Simulation summary

We ran HSE06 on SrNiSi₂ [R3̄m, #166] and found that its formation energy is -0.6 eV/atom.

When RbAlPH [P6₃mc, #186] is calculated with r²SCAN, the formation energy is -0.6 eV/atom.

We ran SevenNet-l3i5 (machine-learned potential) on Co₄Rh [I4/m, #87] and found that its formation energy is 0.0 eV/atom.

We ran SG4 on In₃GaAs₃P [R3m, #160] and found that its formation energy is -0.1 eV/atom.

We ran vdW-DF-cx on TaNbN₂ [P31m, #157] and found that its formation energy is -1.3 eV/atom.

When MoW₂ [Cmme, #67] is calculated with HSE06 (remark: doubtful: it includes the strain energy of another functional's geometry), the formation energy is 0.0 eV/atom.

When MnRu₂As [Fm3̄m, #225] is calculated with SevenNet-0 (machine-learned potential), the formation energy is -0.2 eV/atom.

We ran HSE06+D3(BJ) on Pt3TeSSe4 [P3m1] (remark: doubtful: it relaxed to a cell whose proportions differ from the given one's by over 8%) and found that its formation energy is -0.5 eV/atom.